Calculated properties

With r²SCAN, we obtain for monoclinic PbSnP2S6 in P21, monoclinic a cell volume per atom of 23.8 Å3/atom.
With r²SCAN+U, at the ground state's structure, we obtain for orthorhombic BaLuGaO2S2 in Pnma, orthorhombic an estimated depth of the Ce³⁺ 5d level below the conduction band edge of 0.67 eV.
Calculations on tetragonal CoSbO4 in P-421m, tetragonal with r²SCAN+U yield a compression modulus of 212 GPa.
Calculations on In3SbAsP in Cm with r²SCAN+rVV10 yield a magnetic moment of 0.00 Bohr magnetons per atom.
With r²SCAN, we obtain for the (111) surface of orthorhombic NaSr5Zn6O12 in Pmn21, orthorhombic an E_surf of 1.03 J m-2.
Calculations on Pd16AlBi7 in I4mm with r²SCAN yield a cell volume per atom of 18.2 Å3/atom.
With r²SCAN+rVV10, we obtain for rhombohedral NaTi5O4 in R3m, rhombohedral a cell volume per atom of 11.4 Å3/atom.
Calculations on CdZn3SeS3 in Cm (carriers: holes) with HSE06 yield a HSE06 hole effective mass along the lightest direction of 0.41 m_e, a largest principal hole effective mass (HSE06) of 1.56 m_e, an assured HSE06 hole DOS effective mass of 0.83 m_e, a p-type Fermi surface complexity factor calculated with the HSE06 hybrid functional of 1.2, an assured HSE06 complexity factor for holes of 1.2 and a min[E_VB1(k) − E_VB2(k)] for the top two valence bands near the VBM (HSE06) of 0.03 eV.
With r²SCAN+rVV10, we obtain for Ba2FeS4 in P21/m a shear modulus μ of 19 GPa and a Young's modulus of 51 GPa.
With r²SCAN, we obtain for NaCuSe in Pnma a magnetic moment of 0.00 Bohr magnetons per atom.
With r²SCAN, we obtain for Th2Ta in I4/mcm a compression modulus of 75 GPa.
Calculations on orthorhombic KBa2As in Cmcm, orthorhombic with r²SCAN+rVV10 yield a ρ_calc of 3.65 g cm⁻³, an atomisation energy per atom of 2.80 eV atom⁻¹ and a DOS(EF) of 0.383 per eV per atom.
Calculations on a single copper impurity atom in orthorhombic Ti5NbN4 in Pmmm, orthorhombic with r²SCAN yield a dilute heat of solution of Cu of 2.54 eV, an E_sol(Cu) at the solubility limit of 2.57 eV, a relaxation volume of the Cu solute of -0.8 Å^3 and an excess of the dissolution enthalpy at saturation over its element-referenced value of 0.03 eV.
With r²SCAN+rVV10, we obtain for tetragonal IrIn15Sb16 in I-4m2, tetragonal a cell volume per atom of 34.0 Å3/atom.
Calculations on the (001) surface of monoclinic Gd2Pd2O7 in P21, monoclinic with r²SCAN yield a valence band maximum below the vacuum level of 5.61 eV.
With r²SCAN+rVV10, we obtain for monoclinic Ga2AlP3HCl in C2/m, monoclinic a magnetic moment of 0.00 Bohr magnetons per atom.